DFT results

We ran r2SCAN on Al6Ta10B in P-31m, No. 162 and found that its real dielectric function ε1(633 nm) is 2.0 and its ε″(633 nm) is 27. When InCuTi4C2 in P-6m2, No. 187 is calculated with r2SCAN, the real dielectric function ε1(633 nm) is 5.5 and the ε″(633 nm) is 15. We ran r2SCAN on In3Pd2Y in Immm, No. 71 and found that its real dielectric function ε1(633 nm) is -9.9 and its ε″(633 nm) is 22. When Au5PtSc6 in Immm, No. 71 is calculated with r2SCAN, the real dielectric function ε1(633 nm) is -3.9 and the ε″(633 nm) is 5.4. When Zn3Cu2Sr2 in C2/m, No. 12 is calculated with r2SCAN, the real dielectric function ε1(633 nm) is -8.5 and the ε″(633 nm) is 9.8. We ran r2SCAN on Pd5Y4Sr in P4/mmm, No. 123 and found that its real dielectric function ε1(633 nm) is -6.8 and its ε″(633 nm) is 9.8. We ran r2SCAN on ZrGeSi in Cmcm, No. 63 and found that its real dielectric function ε1(633 nm) is 8.5 and its ε″(633 nm) is 30. We ran r2SCAN on SrCa2YPd in P4/mmm and found that its real dielectric function ε1(633 nm) is -9.4 and its ε″(633 nm) is 12. When Cu6YO8Br in Fm-3m, No. 225 is calculated with r2SCAN, the real dielectric function ε1(633 nm) is 3.2 and the ε″(633 nm) is 6.2. We ran r2SCAN on Zn3CuNi2 in P4/mmm, No. 123 and found that its real dielectric function ε1(633 nm) is -10 and its ε″(633 nm) is 11. We ran r2SCAN on BaRhCu2 in R3m and found that its real dielectric function ε1(633 nm) is 2.3 and its ε″(633 nm) is 18. We ran r2SCAN on Ir2Bi2O7 in Fd-3m, No. 227 and found that its real dielectric function ε1(633 nm) is 1.9 and its ε″(633 nm) is 1.7. We ran r2SCAN on La2Pt4CuSn3 in P-4m2 and found that its real dielectric function ε1(633 nm) is 0.76 and its ε″(633 nm) is 14. We ran r2SCAN on InNi2Ca2 in Immm, No. 71 and found that its real dielectric function ε1(633 nm) is -5.0 and its ε″(633 nm) is 16. We ran r2SCAN on NbC in P63/mmc, No. 194 and found that its real dielectric function ε1(633 nm) is -2.2 and its ε″(633 nm) is 15. When SnPtSc4O in Cmcm, No. 63 is calculated with r2SCAN, the real dielectric function ε1(633 nm) is 5.5 and the ε″(633 nm) is 19. We ran r2SCAN+rVV10 on Ba2Cu in I4/mmm and found that its real dielectric function ε1(633 nm) is -3.4 and its ε″(633 nm) is 6.4. We ran r2SCAN on Hf2GeAs in R-3m, No. 166 and found that its real dielectric function ε1(633 nm) is 11 and its ε″(633 nm) is 11. When Zr6RuIr5 in P2/m is calculated with r2SCAN, the real dielectric function ε1(633 nm) is -1.5 and the ε″(633 nm) is 24. When Ag2Ga3 in C2/c is calculated with r2SCAN, the real dielectric function ε1(633 nm) is -24 and the ε″(633 nm) is 27. When MoSb2Se in P21/c, No. 14 is calculated with r2SCAN, the real dielectric function ε1(633 nm) is 19 and the ε″(633 nm) is 17. When ZnAgScLa in F-43m, No. 216 is calculated with r2SCAN, the real dielectric function ε1(633 nm) is -3.7 and the ε″(633 nm) is 8.1. When Sc2GaTe in Cmcm is calculated with r2SCAN, the real dielectric function ε1(633 nm) is 1.8 and the ε″(633 nm) is 11. When RhLaP2 in R-3m, No. 166 is calculated with r2SCAN, the real dielectric function ε1(633 nm) is 6.4 and the ε″(633 nm) is 19. We ran r2SCAN on NiNb4P in P4/mcc, No. 124 and found that its real dielectric function ε1(633 nm) is 0.71 and its ε″(633 nm) is 33. When CsCl-type BeTi is calculated with r2SCAN, the real dielectric function ε1(633 nm) is 11 and the ε″(633 nm) is 29. We ran r2SCAN on Y6InS4 in Cmcm and found that its real dielectric function ε1(633 nm) is -5.8 and its ε″(633 nm) is 11. We ran r2SCAN on In3TaZr12 in P4/mmm, No. 123 and found that its real dielectric function ε1(633 nm) is -4.2 and its ε″(633 nm) is 22. We ran r2SCAN on GaAuAgMg in F-43m, No. 216 and found that its real dielectric function ε1(633 nm) is -2.7 and its ε″(633 nm) is 30. We ran r2SCAN on CaRhAs in I41md and found that its real dielectric function ε1(633 nm) is -3.3 and its ε″(633 nm) is 14. We ran r2SCAN on InRu5Ti4 in P4/mmm, No. 123 and found that its real dielectric function ε1(633 nm) is 22 and its ε″(633 nm) is 35. When PdScCa in P4/nmm, No. 129 is calculated with r2SCAN, the real dielectric function ε1(633 nm) is -7.0 and the ε″(633 nm) is 13.